{"compound": "Nb2TaP3", "space_group": "Cm", "system": "Cm ordering, 50% unlike pairs", "method": "PBEsol", "density [g/cm³]": 8.193, "mean distance to the nearest neighbour [Å]": 2.515, "lattice constant a [Å]": 11.77, "lattice constant b [Å]": 3.317, "lattice constant c [Å]": 9.952, "β of the conventional cell [°]": 106.4}
{"compound": "AlTaO4", "space_group": "Cmc21", "system": "at 5 GPa", "method": "PBEsol", "density [g/cm³]": 6.565, "mean distance to the nearest neighbour [Å]": 1.831, "mean distance from the Al site to its 7 nearest neighbours [Å]": 2.191, "experiment": "AlTaO4 (alumotantite, Pbcn) at ambient pressure: density 7.47 g/cm³"}
{"compound": "Zn3Ga2O6", "space_group": "R3m", "method": "PBEsol", "density [g/cm³]": 5.857, "mean distance to the nearest neighbour [Å]": 1.953, "lattice constant a [Å]": 3.195, "lattice constant c [Å]": 41.53, "mean distance from the Ga site to its first shell of neighbours [Å]": 1.999}
{"compound": "D03 GaFe3", "space_group": "Fm-3m", "system": "↑↓↑↓ spin stacking of (110) planes", "method": "PBEsol", "density [g/cm³]": 8.835, "mean distance to the nearest neighbour [Å]": 2.422}